With r²SCAN on r²SCAN+rVV10 geometries, we obtain for one Cl2 molecule in compacted amorphous SiO2 (remark: not checked against measurements; the glass is a bond-switching model; for the intact gas, which may also react with the glass) a dissolution energy at the most favourable site (referenced to the free gas, negative for binding, 5-cell median) of 0.74 eV. With r²SCAN on r²SCAN+rVV10 geometries, we obtain for one HF molecule in phosphosilicate glass with one P to eight Si (modelled as Si32P4O74) (remark: not checked against measurements; the glass is a bond-switching model) a dissolution energy at the most favourable site (referenced to the free gas, negative for binding, 5-cell median) of -0.65 eV. With r²SCAN on r²SCAN+rVV10 geometries, we obtain for one NH3 molecule in bridged organosilica glass (SiCOH) with 25% CH2 and 75% O bridges (simulated as Si32C16O48H32) (remark: not checked against measurements; the glass is a bond-switching model) a dissolution energy at the most favourable site (referenced to the free gas, negative for binding, 5-cell median) of -0.29 eV. Calculations on one Cl2 molecule in sp²-hybridized amorphous BN with PBE0-D3(BJ) on r²SCAN+rVV10 geometries (remark: not checked against measurements; the glass is a bond-switching model; for the intact gas, which may also react with the glass) yield a dissolution energy at the most favourable site (referenced to the free gas, negative for binding, 5-cell median) of -0.46 eV.